Formula	Case	Theory	Remark	Forward reaction barrier from the adsorbed state [eV]	ΔE‡ measured from the infinitely separated reactants [eV]	Eb,rev referenced to the adsorbed products [eV]
NH2-terminated α-cristobalite SiO2(101) surface (4.9 groups per nm²)	reaction N-H* + AlMe2(OiPr) → N-AlMe(OiPr)* + CH4 (first ligand exchange), surface supercell of 1.63 nm²	ωB97M-V//r²SCAN+rVV10 with a CCSD(T) cluster correction	r2SCAN+rVV10 missed its lab check on barriers; the surface is metastable, as it has a lower form	1.48	-0.16	2.29